Calculated properties

rearranged form of amorphous Al2O3 with OH, then modified (added HF: 1.8 per nm²), recoil ejection of AlF2 from the surface, kick along the outward normal to the group AlF2 as a whole, which has 2 Al-O bonds to the surface and whose Al lies 1.68 Å below the highest atom, 1.11 nm² cell at 0 K, one trajectory after a recoil of 18.77 eV; r²SCAN molecular dynamics (remark: may be off, as the trajectory didn't conserve energy well; a learned potential made the glass); gain in potential energy (at 7.25 fs): 1.28 eV; gain in potential energy (at 14.61 fs): 3.23 eV; gain in potential energy (at 22.21 fs): 5.04 eV; gain in potential energy (at 30.25 fs): 6.61 eV; gain in potential energy (at 40.46 fs): 8.37 eV; gain in potential energy (at 50.96 fs): 9.82 eV